| compound | system | functional | remark | result |
|---|---|---|---|---|
| GaAs (gallium arsenide) | silver atom occupying a gallium lattice site, spin magnetic moments of 1 and 0 μB in charge states -1 and -2, respectively | DD-r2SCAN | such values missed their lab check | luminescence band width at 0 K for capture of an electron by the defect with charge -1 0.10 eV; full width at half maximum of the emission band at 0 K for hole capture at charge -2 0.09 eV |
| reaction 1/4 [CuCl]4(g) + 1/2 HCOOH(g) → Cu(s) + 1/2 CO2(g) + HCl(g) | - | ωB97M-V with measured sublimation enthalpies | this method missed its lab check | reaction enthalpy at 298 K -0.01 eV |
| Si–O bond cleavage in Si(OSiH3)2(OCH3)-OSiH3 (a cluster model of SiO2) by H3PO4 in aqueous solution | with 3 extra explicit water molecules and 1 M etchant, via an associative route | ωB97M-V/C-PCM//B3LYP-D4 | this method missed its lab check; a lower path may exist | maximum Gibbs energy rise from the reactants or any minimum to a later transition state at 25 °C 76.2 kJ/mol; log10 of the per-bond transition state theory rate in s⁻¹ at 25 °C in 1 M etchant -0.6 |
| amorphous Si2N2O with 1.7 NH2, 3.4 OH and 3.4 NH per nm² | C atom (bonded to 3 H and O; one of 4 alike) of intact adsorbed Hf(OMe)4, coverage 0.85 per nm² | HSE06 ΔSCF on r2SCAN+rVV10 geometries | not checked against measurements; one small patch, and a learned potential made the glass; the surface is metastable, as it has a lower form | C 1s XPS chemical shift from C bound to 3 H and one O in gas-phase hafnium(IV) methoxide -0.78 eV |